Computed values

hybrid DFT (HSE06) predicts that Br on the O site (Br_O) (next to 2 Al and 1 V) in orthorhombic aluminium orthovanadate [Pnc2] (1 in 16) (remark: doubtful: differences from other cells or methods may come from unequal k-meshes, smearings or other settings) has a maximum local spin moment of 0.787 μB.